First-principles data

crystal & system & functional & remark & result \\
\hline
vacuum-separated HfO$_{2}$ (001) slab containing 6 cation planes and constructed from the non-centrosymmetric orthorhombic structure (space group Pca2_1) & polar axis c, in-plane lattice relaxed, with areas as cut, with 1 × (OH⁻ added on the positive face and H⁺ added on the negative face) per 26 Å² cell & r2SCAN+rVV10 & not checked against measurements & mean cation q$_{Bader}$ (cation layer 1 from the +P face) 2.62 e; mean cation q$_{Bader}$ (cation layer 2 from the +P face) 2.66 e; mean cation q$_{Bader}$ (cation layer 3 from the +P face) 2.66 e; mean cation q$_{Bader}$ (cation layer 4 from the +P face) 2.66 e; mean cation q$_{Bader}$ (cation layer 5 from the +P face) 2.66 e; mean cation q$_{Bader}$ (cation layer 6 from the +P face) 2.62 e \\
slab model of the monoclinic Hf$_{0.5}$Zr$_{0.5}$O$_{2}$ ($\bar{1}$01) surface (P21/c, free-standing, 8 cation layers) & Hf and Zr alternating plane by plane, 1 surface O swapped for 2 Cl apiece on each side of a cell of area 35 Å² & r2SCAN+rVV10 & not checked against measurements & mean cation Bader charge Q$_{B}$ in cation layer 1 from the surface, averaged over the upper and lower faces 2.59 e; mean cation Bader charge Q$_{B}$ in cation layer 2 from the surface, averaged over the upper and lower faces 2.67 e; mean cation Bader charge Q$_{B}$ in cation layer 3 from the surface, averaged over the upper and lower faces 2.66 e; mean cation Bader charge Q$_{B}$ in cation layer 4 from the surface, averaged over the upper and lower faces 2.66 e \\
slab model of the monoclinic ZrO$_{2}$ ($\bar{1}$11) surface (P21/c, free-standing, 2 cation layers) & after in-plane lattice relaxation, areas referred to the as-cut slab, bare surfaces & r2SCAN+rVV10 & not checked against measurements & mean cation Bader charge Q$_{B}$ in cation layer 1 from the surface, averaged over the upper and lower faces 2.64 e \\